First-principles data

r2SCAN+rVV10 predicts that a restructured, hydroxylated h-La2O3(0001) surface bearing OH, after uptake of 5.0 HCl molecules per nm² (1.20 nm² surface cell) (remark: a rebuilt layer, which a real surface needn't reach; from a provisional projection) has an ICOHP(Cl-La), mean for added Cl bonded to 2 La of -2.83 eV and a mean chlorine–lanthanum bond order (ICOBI) for added chlorine bound to 2 La of 0.45.